{"formula": "amorphous In-Ga-Zn oxide (In:Ga:Zn = 1:3:2)", "case": "H on metal at interstitial H (charge -1)", "xc": "LAK on r²SCAN geometries", "remark": "such values missed their lab check, which had only other elements; a learned potential made the glass; some sites aren't minima in HSE06; some sites include a lasting rearrangement of the glass; most sites probably have a lower form", "²H C_Q magnitude (mean of 31 sites) [MHz]": 0.061, "smallest ²H NMR quadrupolar coupling magnitude C_Q in a set of 31 sites [MHz]": 0.024, "maximum magnitude of the ²H quadrupolar coupling constant C_Q over 31 sites [MHz]": 0.105, "standard deviation (1σ) of the magnitude of the ²H quadrupolar coupling constant C_Q over 31 sites [MHz]": 0.020, "magnitude of the ²H quadrupole coupling constant C_Q (e²qQ/h), mean of 5 sites bonded to 1 Ga [MHz]": 0.078, "average absolute quadrupolar coupling constant C_Q of H-2, 6 sites bonded to 1 Ga and 1 Zn [MHz]": 0.069}
{"formula": "o-phase Hf0.5Zr0.5O2(100) on an amorphous Al2O3 layer", "case": "Al atom (bonded to 5 O at 1.81 to 1.96 Å; 3.4 Å from the defect's centre; 2.3 Å into the amorphous Al2O3 from the interface) at interstitial O (charge +2; spin moment 2 μB; 0.6 Å into the amorphous Al2O3 from the interface) in a stack", "xc": "HSE06 ΔSCF", "remark": "atoms' shifts narrowly missed their lab check; one small model of the interface; the alloy is an ordered stand-in; the mean of any spin-split line; a lower structure may be missing; the frozen core made Al's shifts 12% off in test molecules", "Al 2p BE shift vs. the same atom without the defect [eV]": 0.37}
{"formula": "protonolysis reaction WO2(NH2)Cl(g) + NH3(g) → WO2(NH2)2(g) + HCl(g)", "xc": "transition-state theory with Eckart tunneling on PBE0-D3(BJ)//ωB97X-D3(BJ)", "remark": "the same calculation in ωB97M-V missed its lab check on rates", "decadic logarithm of the reaction rate constant in cm³ per molecule per second at 100 °C in the high-pressure limit": -20.7, "decadic logarithm of the reaction rate constant in cm³ per molecule per second at 200 °C in the high-pressure limit": -19.2, "decadic logarithm of the reaction rate constant in cm³ per molecule per second at 300 °C in the high-pressure limit": -18.1, "decadic logarithm of the reaction rate constant in cm³ per molecule per second at 400 °C in the high-pressure limit": -17.4}
{"formula": "the aqueous cleavage of the Si-Br bond of Si(SiH3)3-Br (a cluster model of silicon after a halogen's etch) by water (helped by F⁻)", "case": "3 further explicit waters, etchant at 1 mol/L, associative path", "xc": "PBE0-D3(BJ)/SMD//B3LYP-D4", "remark": "this method missed its lab check; the change with temperature is unreliable; rough, as its top isn't a saddle", "log10(k_Eyring/s⁻¹) per bond at 80 °C with 1 mol/L etchant": 7.2}